First-principles data

Q: What does r²SCAN give for the (112) surface of Ti2Ni2Ir2ZnAl in P-4m2 (ending in Ti2Ni2Ir2ZnAl over Ti2Ni2Ir2ZnAl)?
A: The surface energy is 1.96 J/m^2.

Task: estimate the r²SCAN result for a gamma-Au5Zn8(100) slab in I-43m (terminated by a half-occupied layer of Au over 2 Zn).
Answer: surface energy 1.02 J/m^2

Task: estimate the r²SCAN result for a FeCr2Te4(20-1) slab in C2/m (terminated by Te over Cr).
Answer: surface energy 0.29 J/m^2

Q: What does r²SCAN give for a Ca5Pt3(100) slab in I4/mcm (terminated by Ca over Pt)?
A: The surface energy is 0.88 J/m^2.

Q: What does r²SCAN give for the (111) surface of YbRh2 in Fd-3m (ending in half a plane of Rh over Yb)?
A: The surface energy is 1.83 J/m^2.

Task: estimate the r2SCAN+rVV10 result for a La4GeSe3(101) slab in I4/mmm (terminated by a half-occupied layer of LaSe over LaSe and LaGe).
Answer: surface energy 1.03 J/m^2

Q: What does r²SCAN give for a KCr4O8(110) slab in I4/m (terminated by a half-occupied layer of K over O)?
A: The surface energy is 0.93 J/m^2.

Task: estimate the r²SCAN result for a FeAlSi2(001) slab in Cmcm (terminated by Si over FeAl).
Answer: surface energy 1.80 J/m^2

Q: What does r²SCAN give for the (001) surface of CaSn2O5 in P-1 (ending in half a plane of Sn over O)?
A: The surface energy is 1.44 J/m^2.

Task: estimate the r²SCAN result for a BaSi(PO4)2(001) slab in C2/m (terminated by a half-occupied layer of Ba over O).
Answer: surface energy 0.91 J/m^2

Task: estimate the r²SCAN result for the (10-11) surface of Ba3O2S in P-3m1 (ending in half a plane of S over Ba).
Answer: surface energy 0.47 J/m^2

Task: estimate the r²SCAN result for a HoNi2B2C(101) slab in I4/mmm (terminated by a half-occupied layer of Ho over Ni).
Answer: surface energy 2.21 J/m^2

Task: estimate the r²SCAN result for a Cu2ZnSiTe2Se2(100) slab in C2 (terminated by a half-occupied layer of Cu over Te).
Answer: surface energy 0.36 J/m^2

Task: estimate the r²SCAN result for a CaAg2(001) slab in Imma (terminated by Ca over 2 Ag).
Answer: surface energy 0.90 J/m^2

Q: What does r2SCAN+rVV10 give for the (110) surface of Rb3BP2 in C2/c (ending in RbP over Rb)?
A: The surface energy is 0.31 J/m^2.

Q: What does r2SCAN+rVV10 give for a Rb2C6O4Br2·2H2O(011) slab in P2_1/c (terminated by H over Rb)?
A: The surface energy is 0.32 J/m^2.

Task: estimate the r²SCAN result for a MgTiN2(10-110) slab in R-3m (terminated by N over MgTi).
Answer: surface energy 2.35 J/m^2

Q: What does r²SCAN give for the (210) surface of GaNb3O9 in Pmc21 (ending in 2 O over O)?
A: The surface energy is 0.74 J/m^2.

Q: What does r2SCAN+rVV10 give for a KB5O7(OH)2·H2O(110) slab in P2_1/c (terminated by H over BO)?
A: The surface energy is 0.43 J/m^2.

Task: estimate the r²SCAN result for a La3AgGeS7(11-20) slab in P6_3 (terminated by a half-occupied layer of Ag2Ge2S2 over S).
Answer: surface energy 0.83 J/m^2

Q: What does r²SCAN give for a La4Mg7Ge6(010) slab in C2/m (terminated by La4Mg7Ge6 over La4Mg7Ge6)?
A: The surface energy is 1.06 J/m^2.

Task: estimate the r²SCAN result for a Ba3CaIr2O9(10-10) slab in P-3m1 (terminated by a half-occupied layer of O over O).
Answer: surface energy 1.54 J/m^2

Task: estimate the r²SCAN result for a Sm2(CN2)3(010) slab in C2/m (terminated by Sm2(CN2)3 over Sm2(CN2)3).
Answer: surface energy 0.82 J/m^2

Task: estimate the r²SCAN result for a CaMoO4(101) slab in I4_1/amd (terminated by Ca over 2 O).
Answer: surface energy 0.54 J/m^2